First-principles data

With HSE06, we obtain for NH₄AlBP₂O₈(OH) (P2₁/c) a theoretical band gap of 7.3 eV.

Calculations on Cr4Rh3Pt (Pmma) with r2SCAN yield a theoretical band gap of 0.0 eV.

With HSE06, we obtain for C₁₄H₂₀BClFeOSn (P1̄) a theoretical band gap of 4.5 eV.

Calculations on ICl (iodine monochloride) (P2₁/c) with r2SCAN+rVV10 yield a theoretical band gap of 1.6 eV.

With HSE06, we obtain for TlMnFeCl₅ (P1̄) a theoretical band gap of 3.5 eV.

Calculations on Li₂ScO₂F (Pmmn) with HSE06 yield a theoretical band gap of 6.2 eV.

Calculations on SrZnBiF (P4/nmm) with HSE06 yield a theoretical band gap of 0.5 eV.

With r2SCAN, we obtain for La₃YMg (C2/m) a theoretical band gap of 0.0 eV.

Calculations on Li2Cu2ThSe4 (C2/m) with HSE06 yield a theoretical band gap of 1.5 eV.

Calculations on CaCoOsO6 (P312) with HSE06 yield a theoretical band gap of 1.4 eV.

With r2SCAN, we obtain for AuP3 (Pmmn) a theoretical band gap of 0.0 eV.

With HSE06, we obtain for Cs4K2CuSi2O8 (P42/mnm) a theoretical band gap of 3.7 eV.

With HSE06, we obtain for Y5CuTe4 (I4/m) a theoretical band gap of 0.0 eV.

With HSE06, we obtain for Ba2TiS4 (P21/c) a theoretical band gap of 3.2 eV.

With HSE06, we obtain for CuMnPtO6 (P-31c) a theoretical band gap of 0.1 eV.

Calculations on CsHgCrBr₆ (P312) with r2SCAN+U+rVV10 yield a theoretical band gap of 2.1 eV.

Calculations on Eu₂O₂S (P3̄m1) with HSE06 yield a theoretical band gap of 1.7 eV.

With r2SCAN, we obtain for La2NiAu (Pmc21) a theoretical band gap of 0.0 eV.

Calculations on Rb₃Tl₃CoBr₈ (R3̄m) with r2SCAN+U+rVV10 yield a theoretical band gap of 2.7 eV.

Calculations on MnHfF6 (R-3) with GW (G₀W₀@r2SCAN) yield a theoretical band gap of 8.2 eV.

Calculations on TiSn₃O₈ (Immm) with GW (G₀W₀@r2SCAN) yield a theoretical band gap of 4.2 eV.

With r2SCAN, we obtain for Fr₂RbHgF₆ (Fm3̄m) a theoretical band gap of 0.1 eV.

With HSE06, we obtain for BaCu₂Si₂O₇ (Pnma) a theoretical band gap of 4.2 eV.

With r2SCAN+rVV10, we obtain for Rb₂Ga₂Sb₂Se (C2/m) a theoretical band gap of 0.2 eV.